DFT-r2SCAN predicts that the (111) surface plane of TiW4 (C2/m) has a workfunction of 4.81 eV. DFT-r2SCAN predicts that the (10-11) surface plane of Lu5Ga3 (P63/mcm) has a workfunction of 3.16 eV. DFT-r2SCAN predicts that the (111) surface plane of ZrCuSiAs (P4/nmm) has a workfunction of 4.33 eV. DFT-r2SCAN gives the (201) surface plane of TiMo5 (C2/m) a workfunction of 3.72 eV. DFT-r2SCAN gives the (40-3) surface plane of Fe8Co2Ga (C2/m) a workfunction of 4.82 eV. DFT-r2SCAN predicts that the (310) surface plane of V-phase Sc2AlSi2 has a workfunction of 3.90 eV. DFT-r2SCAN gives the (01-12) surface of Hf3Rh2C2 (P-3m1) a workfunction of 3.66 eV. DFT-r2SCAN predicts that the (211) surface plane of Er2MgSi2 (P4/mbm) has a workfunction of 3.64 eV. DFT-r2SCAN predicts that the (001) surface plane of YFe2Si2 (I4/mmm) has a workfunction of 2.49 eV. DFT-r2SCAN gives the (110) surface of RuSi2 (Cmce) a workfunction of 4.96 eV. DFT-r2SCAN predicts that the (010) surface plane of Hf2TiN2 (C2/m) has a workfunction of 3.39 eV. DFT-r2SCAN gives the (130) surface of ZrFe4Si2 (Pnnm) a workfunction of 4.37 eV.